Simulation summary

Crystal, Space group, Case, Method, Remark, Result
antifluorite Li₂Te, Fm3̄m, -, r2SCAN+D3(BJ), -, orientationally averaged effective hole mass (harmonic average) 0.485 m0
tetragonal ordered In₀.₅Sc₀.₅N, P4̄m2, -, PW91+SOC, -, orientationally averaged effective hole mass (harmonic average) 1.131 m0
MgZn3Te4, I-42m, -, DFT (r2SCAN), -, orientationally averaged effective hole mass (harmonic average) 0.279 m0
half-Heusler GeNiTi, -, -, DFT-PBEsol, -, orientationally averaged effective hole mass (harmonic average) 0.877 m0; Hill shear modulus 90.42 GPa; Young's modulus E in the Hill approximation 228.3 GPa; single-crystal elastic constant C11 263.9 GPa; single-crystal elastic constant C12 108.3 GPa
wurtzite AlN, -, -, GLLB-SC, -, orientationally averaged effective hole mass (harmonic average) 0.727 m0
cubic SrF2, Fm-3m, -, DFT-PBEsol, -, orientationally averaged effective hole mass (harmonic average) 2.114 m0
trigonal AlBN₂, P3m1, "-2.25% strain along [11̄00], no Poisson relaxation", PBE+D4, -, "orientationally averaged effective hole mass (harmonic average) 0.847 m0; E(ε) − E(0) 5.557 meV per atom; σ (uniaxial, tension positive) -9.919 GPa"
trigonal ordered Mg₀.₅Zn₀.₅O, P3m1, uniaxial [0001] strain of +3%, DFT (r2SCAN), doubtful, orientationally averaged effective hole mass (harmonic average) 0.877 m0
rhombohedral ClRbS₃, R3m, -, DFT-PBEsol, doubtful, orientationally averaged effective hole mass (harmonic average) 2.688 m0
cubic AsB, F4̄3m, under biaxial strain of -1.2% in the (001) plane, DFT (r2SCAN), -, orientationally averaged effective hole mass (harmonic average) 0.219 m0; E(ε) − E(0) 4.498 meV per atom; mean in-plane stress (negative in compression) -4.128 GPa
rhombohedral CNNaO, R3m, under biaxial strain of +0.5% in the (0001) plane, mBJ, -, orientationally averaged effective hole mass (harmonic average) 3.211 m0
trigonal As₂CaZn₂, P3̄m1, -, WC, -, orientationally averaged effective hole mass (harmonic average) 0.139 m0
ScYAl2N4, P4mm, -, DFT-PBE, -, orientationally averaged effective hole mass (harmonic average) 0.356 m0
NaGaTe2, I-42d, on the lattice of CuGaTe2, DFT (LDA), -, orientationally averaged effective hole mass (harmonic average) 0.378 m0
tetragonal ordered Mg₀.₅Hg₀.₅S, P4̄m2, uniaxial [001] strain of -2%, DFT-PBEsol, -, orientationally averaged effective hole mass (harmonic average) 0.338 m0; Hill shear modulus 16.27 GPa; Young's modulus E in the Hill approximation 44.68 GPa; single-crystal elastic constant C11 91.27 GPa; single-crystal elastic constant C12 40.71 GPa
tetragonal KLiTe, P4/nmm, at p = 1 GPa, mBJ+SOC, doubtful, orientationally averaged effective hole mass (harmonic average) 0.824 m0